Simulation summary

At the HSE06+SOC level, electrons in the conduction band of Ba2Ni3O8 (C2/m) shows a Seebeck coefficient at 600 K (doping 1e+18 per cm³) of -774 μV/K, a Seebeck coefficient at 600 K (doping 1e+19 per cm³) of -576 μV/K, a Seebeck coefficient at 600 K (doping 1e+20 per cm³) of -378 μV/K and a Seebeck coefficient at 600 K (doping 1e+21 per cm³) of -188 μV/K.
According to r2SCAN+SOC, electrons in the conduction band of TlBe2F5 (C2/c) has a Seebeck coefficient at 600 K (doping 1e+21 per cm³) of -48 μV/K.